Compound; Space group; System; Theory; Result
trigonal GaB5P3As3; P3m1, no. 156; +1.5% axial strain along [0001] at fixed cross-section; r2SCAN; density of states within about 0.4 eV of the Fermi level 0.164 states/eV per atom
In3AlP4; R3m; -; PET-OMAD-S (machine-learned potential); formation energy -0.28 eV/atom
monoclinic Zn3Be3S4Se2; Cm, no. 8; under uniaxial strain of -0.5% in the [001] direction; PBEsol; hole mass (harmonic mean over directions) 0.408 m_e
tetragonal PbZrBa2O6; P4/mmm, no. 123; -; PBE; electron effective mass 0.18 m_e
titanium(III) oxychloride (TiOCl); -; 2D sheet; PBEsol; density of states within about 0.2 eV of the Fermi level 0.492 states/eV per atom
rhombohedral PbSi4Ge5; R3m, no. 160; -; PBE; volume 24.6 Å³/atom
YCd4SbO4; P4/mmm; -; PBE; formation energy -1.20 eV/atom
GaP; R-3m; +1% biaxial strain in the (11-20) plane, other dimensions held; MACE-MPA-0+D3(BJ) (machine-learned potential); "energy relative to the unstrained cell 2.727 meV/atom; mean in-plane stress, positive in tension 2.137 GPa"